Computed values

When CH3NCH2* on TiSi2(131) (C54 phase, Si/Ti termination, cell with a < b < c) is calculated with r²SCAN+rVV10//rev-vdW-DF2 (remark: the same calculation in rev-vdW-DF2 missed its lab check), the ΔE_ads (negative for stable adsorption) is -2.39 eV and the formation energy w.r.t. CH4(g) + NH3(g) + H2(g) is 1.10 eV.

When an O vacancy defect in monoclinic O2Zr (charge +1, spin 1/2, on the O site with 3 Zr at a mean 2.09 Å, about C1 symmetry, nucleus: Zr with 6 O at 2.04 to 2.26 Å, 3.47 Å from the atom with the most spin) is calculated with PBEsol on HSE06 geometries (remark: hardly checked against measurements for such a metal; much of the isotropic part may be the PAW potential's error; the isotropic part is numerically unsure by about 3 MHz; the orbital term is left out, and may be large; the isotropic part lacks core polarization), the ⁹¹Zr isotropic hyperfine coupling constant is -29.5 MHz.

When the gas-phase reaction Zr(SiCl3)(NMe2)3 → Zr(NMe2)3 + SiCl3 is calculated with r²SCAN-D4//PBE0-D3(BJ) (remark: not checked against measurements), the reaction enthalpy for bond cleavage at 298 K is 300.9 kJ mol⁻¹.

When gaseous GeCl3(NEtMe)⁻ (doublet, anion of: trichloro(ethylmethylamino)germane) is calculated with ωB97X-D3(BJ), the ZPVE is 3.110 eV.

We ran RPBE-D3//r²SCAN+rVV10 on CH3COOH* on bare GaN(10-10) (coverage 1.01 × 10¹⁴ cm⁻², molecular state) (remark: not checked against measurements; at best metastable, as a reacted form is lower in r2SCAN+rVV10) and found that its binding energy to the surface (negative if bound) is -1.16 eV.

When an interstitial F atom in α-Al2O3 (charge state -1) is calculated with HSE, the smallest eigenvalue of the on-site force-constant matrix of F is 14.6 eV/Å², the F self-force constant in the principal direction of intermediate stiffness is 14.6 eV/Å² and the maximum principal value of the onsite force-constant tensor Φii of the fluorine atom is 28.7 eV/Å².

When bis(ethylcyclopentadienyl)ruthenium adsorbed on a full inhibitor layer of 1,3-diisopropylimidazol-2-ylidene (bound by IiPr + H* → C9H17N2*; 0.7 per nm²) on a-SiO2 with an OH site density of 4.1 sites/nm² (surface cell area 1.45 nm²) is calculated with transition-state theory on ωB97M-V//r²SCAN+rVV10 (remark: not checked against measurements; one patch of a glass that a learned potential made; the slab has a lower form; with estimated vibrations), the Arrhenius E_des for intact molecular desorption at 250 °C is 0.87 eV, the base-10 logarithm of the rate constant for desorption of the intact molecule in s⁻¹ at 150 °C is 7.9, the base-10 logarithm of the rate constant for desorption of the intact molecule in s⁻¹ at 250 °C is 9.9 and the base-10 logarithm of the rate constant for desorption of the intact molecule in s⁻¹ at 350 °C is 11.2.

When the initial uptake of tetrakis(dimethylamido)hafnium after the inhibitor 2,2,6,6-tetramethyl-3,5-heptanedione (enol) (100 Pa; a full layer wherever it stays) on uncovered W(110) vs. NH2/NH-terminated amorphous Si3N4 (4.3 and 4.3 per nm² respectively) (precursor pressure of 10 Pa) is calculated with transition-state theory on rev-vdW-DF2//r²SCAN+rVV10 (no better than guessing on published processes) (remark: this method missed its lab check on sticking probabilities; first steps on ideal surfaces, not a film's selectivity; one patch of a glass that a learned potential made; the slab has a lower form; this approach missed its lab check on selectivity; uptake on W(110) may be too high), the log10[uptake rate on W(110) / uptake rate on Si3N4] at 150 °C is -10.1, the log10[uptake rate on W(110) / uptake rate on Si3N4] at 250 °C is -8.2 and the log10[uptake rate on W(110) / uptake rate on Si3N4] at 350 °C is -6.9.

We ran RPBE + dilute-defect thermodynamics on Si vacancy in Mo5Si3 (I4/mcm) (site of multiplicity 4 and symmetry 422) (remark: the same calculation in r2SCAN missed its lab check on diffusion in compounds) and found that its effective defect formation energy E_f,eff from the local Arrhenius slope of concentration at 300 °C, stoichiometric compound is 1.32 eV, its apparent activation energy of defect formation at 300 °C for a 0.2 at.% Mo excess is 0.69 eV and its apparent activation energy of defect formation at 300 °C for a 0.2 at.% Si excess is 2.31 eV.

When an ordered monolayer of the alkyne C14H26 (R-C≡CH → RCC* + ½ H2, R = dodecyl) on pristine (111) facet of Cu (coverage 4.55 molecules nm⁻², 1 per surface cell) is calculated with BEEF-vdW on rev-vdW-DF2 geometries (remark: not checked against measurements), the energy of reaction per attached molecule starting from the unfunctionalised substrate and the gas (negative if downhill) is -1.01 eV and the substrate work function before coating is 4.98 eV.

When the gas-phase reaction PH2(NHtBu) → PH2(NH2) + Me2C=CH2 is calculated with ωB97M(2)//PBE0-D3(BJ) (remark: not checked against measurements), the enthalpy of activation at 298 K (one step) is 298.8 kJ mol⁻¹.

We ran B2GP-PLYP-D3(BJ)//ωB97X-D3(BJ) on the gas-phase dissociative electron attachment e⁻ + BH(NHMe)2 → BH(NHMe) + NHMe⁻ (remark: not checked against measurements) and found that its thermochemical threshold Eth(0 K) is 4.83 eV.